DFT results

With harmonic transition-state theory on optB88-vdW//rev-vdW-DF2, we obtain for conversion of adsorbed Mo((CH3)3CN)2(N(CH3)2)2 into Mo((CH3)3CN)2(CH3NCH2)(N(CH3)2) and an H atom, both adsorbed, on molybdenum (110) precovered by 14.3 Si atoms per square nanometre (slab area 1.75 × 10⁻¹⁴ cm² per cell) (remark: the same calculation in rev-vdW-DF2 missed its lab check on clean surfaces' barriers; the surface itself rearranges; an adsorbed state may be short-lived) a log10 of the backward rate constant in site⁻¹ s⁻¹ at 300 °C and unit coverages of -3.5. Calculations on the reaction Si2H6* → 2 SiH3* on Rh(211) precovered with 1.7 hfac per nm² (1.78 nm² cell, hfac: hexafluoroacetylacetonate) with harmonic transition-state theory on optB88-vdW//rev-vdW-DF2 (remark: the same calculation in rev-vdW-DF2 missed its lab check on clean surfaces' barriers; an adsorbed state may be short-lived; the layer has a lower arrangement that the search missed; the layer rearranges into a higher form than its reference, and a lower one may exist; the search may have missed a lower arrangement of the layer; the path may rise further; only an estimate, as no saddle converged) yield a log10 of the backward rate constant in site⁻¹ s⁻¹ at 300 °C and unit coverages of -26.4. With harmonic transition-state theory on optB88-vdW//rev-vdW-DF2, we obtain for the reaction Ru(tmm)(CO)2* → Ru(CO)2* + tmm* on Ru(0001) (tmm: trimethylenemethane) (remark: the same calculation in rev-vdW-DF2 missed its lab check on barriers; a ligand is bound by another atom than usual; the saddle has no imaginary mode on a rigid slab) a log10 of the backward rate constant in site⁻¹ s⁻¹ at 300 °C and unit coverages of 4.9. With harmonic transition-state theory on RPBE//rev-vdW-DF2, we obtain for the dissociation of adsorbed SiHF3 into adsorbed SiF3 and H on Pt(111) (remark: the path may rise further; it probably has a faster way to split; only an estimate, as no saddle converged) a log10 of the backward rate constant in site⁻¹ s⁻¹ at 300 °C and unit coverages of -3.5 and a log10 of the reactive sticking probability at 300 °C of -10.5. With harmonic transition-state theory on RPBE//rev-vdW-DF2, we obtain for the reaction Si2H6* → 2 SiH3* on Si-terminated CoSi2(111) precovered with 2.7 (Cp) per nm² (slab area 1.49 × 10⁻¹⁴ cm² per cell) (remark: the barrier may be far too high, as the path may not begin at the reactant's lowest pose; the layer rearranges into a higher form than its reference, and a lower one may exist; the search may have missed a lower arrangement of the layer) a log10 of the backward rate constant in site⁻¹ s⁻¹ at 300 °C and unit coverages of -5.9 and a decadic logarithm of the reactive sticking coefficient at 300 °C in the absence of blocking by the layer of -21.6. With harmonic transition-state theory on optB88-vdW//rev-vdW-DF2, we obtain for NH2* + O* -> NH* + OH* on Ir (100) (remark: the same calculation in rev-vdW-DF2 missed its lab check on barriers) a log10 of the backward rate constant in site⁻¹ s⁻¹ at 300 °C and unit coverages of 11.6. With harmonic transition-state theory on RPBE//rev-vdW-DF2, we obtain for CH3C(CH)NH2* dissociating to CH2C(CH)NH2* + H* on Al/Cu-terminated θ-CuAl2(101) (remark: the surface itself rearranges) a log10 of the backward rate constant in site⁻¹ s⁻¹ at 300 °C and unit coverages of 4.9. With harmonic transition-state theory on RPBE//rev-vdW-DF2, we obtain for the NiSi(010) surface step SiH3F(ad) → SiH3(ad) + F(ad) (Ni/Si-terminated, cell edges b < a < c) (remark: a pose with a barely broken bond is lower) a log10 of the backward rate constant in site⁻¹ s⁻¹ at 300 °C and unit coverages of 2.3. Calculations on the surface step SiH3SiH2(ads) → SiH3(ads) + SiH2(ads) on RuSi(110) (CsCl type, Ru/Si termination) with 8.2 preadsorbed Si per nm² (slab area 0.97 × 10⁻¹⁴ cm² per cell) with harmonic transition-state theory on optB88-vdW//rev-vdW-DF2 (remark: the same calculation in rev-vdW-DF2 missed its lab check on clean surfaces' barriers; a pose with a barely broken bond is lower; an adsorbed state may be short-lived) yield a log10 of the backward rate constant in site⁻¹ s⁻¹ at 300 °C and unit coverages of 0.7.